DFT results

crystal; system; functional; remark; γ_DW (shear, Frenkel-Kontorova) [eV/nm]; formation energy of a tensile domain wall within the FK model [eV/nm]; domain wall (DW) width (tensile type, Frenkel-Kontorova estimate) [nm]
antiparallel bilayer ZrSe2 sliding from AbC AcB to AbC BaC stacking; in-plane lattice strained +4% along both axes, site letters run upward, cations lowercase and anions uppercase; rev-vdW-DF2; "not checked against measurements; sensitive to the choice of valence shells"; 0.596; 0.891; 6.24
parallel-aligned WS2 bilayer undergoing in-plane interlayer translation from AbA BcB to AbA CaC registry; in-plane lattice strained -4% along both axes, site letters run upward, cations lowercase and anions uppercase; rev-vdW-DF2; "not checked against measurements; sensitive to the choice of valence shells"; 1.064; 1.681; 7.79
R-type BN bilayer whose stacking order changes from Ab Bc to Ab Ca as one layer slides over the other; at 0.5 GPa vertical pressure, sites listed from the bottom up, capitals for anions; LDA; not checked against measurements; 0.807; 1.306; 9.75
a parallel bilayer of MoS2 sliding from AbA BcB to AbA CaC stacking; at -4% biaxial strain, sites lettered from the bottom, anions in capitals; optB86b-vdW; "not checked against measurements; sensitive to the choice of valence shells"; 0.999; 1.597; 7.45
parallel-aligned 2L InSe under interlayer sliding from AbbA-BccB to AbbA-CaaC stacking; at 1 GPa vertical pressure, sites listed from the bottom up, capitals for anions; optB86b-vdW; "not checked against measurements; sensitive to the choice of valence shells"; 0.802; 1.331; 4.41
sliding parallel H-MoTe2 bilayer (initial stacking AbA BcB, final stacking AbA CaC); at 8 GPa vertical pressure, sites listed from the bottom up, capitals for anions; LDA; not checked against measurements; 2.032; 3.231; 2.45
an antiparallel bilayer of HfSe2 sliding from AbC AcB to AbC BaC stacking; at +2% biaxial strain, sites lettered from the bottom, anions in capitals; optB86b-vdW; "not checked against measurements; sensitive to the choice of valence shells"; 0.632; 0.967; 6.69
a parallel bilayer of GaSe sliding from AbbA BccB to AbbA CaaC stacking; sites lettered from the bottom, anions in capitals; r2SCAN+rVV10; not checked against measurements; 0.683; 1.110; 7.39
α-In2Se3/α-In2Se3 bilayer (top layer fourfold side down, bottom layer fourfold side up) undergoing interlayer translation from AcBbA BcCaB to AcBbA CaAbC; in-plane lattice strained +1% along both axes, site letters run upward, cations lowercase and anions uppercase; LDA; "not checked against measurements; a layer's own planes slip at some shifts, so it may keep its form only by symmetry"; 0.701; 1.275; 5.82
parallel-aligned WSe2 bilayer undergoing in-plane interlayer translation from AbA BcB to AbA CaC registry; at 0.5 GPa vertical pressure, sites listed from the bottom up, capitals for anions; rev-vdW-DF2; "not checked against measurements; sensitive to the choice of valence shells"; 1.042; 1.628; 5.81
antiparallel bilayer SnS2 sliding from AbC AcB to AbC BaC stacking; in-plane lattice strained -2% along both axes, site letters run upward, cations lowercase and anions uppercase; LDA; not checked against measurements; 0.825; 1.364; 5.86
parallel-aligned MoSe2 bilayer undergoing in-plane interlayer translation from AbA BcB to AbA CaC registry; at 0.5 GPa vertical pressure, sites listed from the bottom up, capitals for anions; LDA; not checked against measurements; 1.146; 1.822; 5.03